Simulation summary

SiO2 on 4H-SiC(11-20), mean line of the regular C atoms inside the 4H-SiC in a stack
functional: PBEsol on HSE06 geometries
remark: one small model of the interface
standard deviation of the initial-state C 1s core-level shift across atoms: 0.05 eV